Calculated properties

According to DFT (r2SCAN), YZrCu2Al2 in P-6m2 (lattice fixed to that of YZrCu2Ga2) (remark: without LO-TO splitting) has a highest zone-center phonon frequency of 342 cm-1.
According to DFT (PBEsol), Ba6SrMg2Ca3 in Imm2 has a density of states within about 0.4 eV of the Fermi level of 1.286 states/eV per atom, a shear modulus (Hill average) of 7.23 GPa, a Young's modulus (Hill average) of 18.23 GPa, a highest zone-centre vibration of the computed cell of 132.4 cm⁻¹, an energy of mixing from Ba2SrCa and Ba2MgCa in the F-43m structure of 20.78 meV/atom and a Poisson's ratio (Hill average) of 0.261.
At the DFT (r2SCAN) level, chalcopyrite CuAlSe2 in I-42d (-2% biaxial strain in the (100) plane) (remark: without LO-TO splitting) shows a highest zone-center phonon frequency of 370 cm-1.
According to DFT (r2SCAN), Hf3Nb5Ru4 in I4/mmm (+2% uniaxial strain along [001]) has a volume of 17 Å³/atom.
According to DFT (PBEsol), Pd2Zn3 in R-3m (remark: without LO-TO splitting) has a highest zone-center phonon frequency of 214 cm-1.
According to MS-PBEl, CdPbS2 in P4/mmm has a density of states within about 0.2 eV of the Fermi level of 0.115 states/eV per atom.
At the hybrid DFT (HSE06) level, Ru2CuAl3 in Cmmm (at a pressure of 7.5 GPa) (remark: without LO-TO splitting) shows a highest zone-center phonon frequency of 416 cm-1.
According to PET-OMAD-S (machine-learned potential), LiSr2NTe in P4/mmm has a lowest optical phonon at the zone centre (negative if imaginary) of 84.89 cm⁻¹.